- low-density a-InGaZnO4 (ρ = 5.24 g/cm³), Ga atom (bonded to 4 O; 3.63 Å from the defect) at interstitial H (charge -1; as H on metal; nearest metals Ga at 1.6 Å, Zn at 3.1 Å, Zn at 3.2 Å, Ga at 3.2 Å and Zn at 3.3 Å): LAK on r2SCAN geometries (remark: such values missed their lab check; a learned potential made the glass; usually not the lowest form at this charge) ⁷¹Ga QCC (C_Q) 18.0 MHz
- amorphous Ga2O3 (a-Ga2O3), Ga atom (bonded to 4 O at 1.79 to 1.97 Å), quenched structure 2, no defects: DFT-r2SCAN (remark: such values missed their lab check; a learned potential made the glass) ⁷¹Ga QCC (C_Q) 35.0 MHz, η (EFG) 0.18